Calculations on PbMgO3 (space group No. 161) with HSE06 yield a calculated smallest direct gap of 2.10 eV.
With r²SCAN+rVV10, we obtain for AgZn2AlTe4 (space group No. 121) a shear elastic modulus of 21 GPa and a Young modulus of 55 GPa.